Computed values

| Formula | System | Method | Remark | Lowest principal value of the force dipole tensor at defect charge q = -2, Fermi level at the top of the valence band (positive when it dilates the crystal) [eV] | Middle eigenvalue of the elastic dipole tensor, charge state -2, EF at the valence band maximum (positive for lattice expansion) [eV] | P_max(q = -2, EF = E_VBM), largest eigenvalue of the elastic dipole tensor (positive = expansion) [eV] |
|---|---|---|---|---|---|---|
| ferroelectric orthorhombic hafnium dioxide | defect pair of a substitutional nitrogen impurity at the oxygen site and a substitutional fluorine impurity at the oxygen site, in its lowest form at each charge | DD-r2SCAN | not checked against measurements | 2.1 | 10.5 | 22.4 |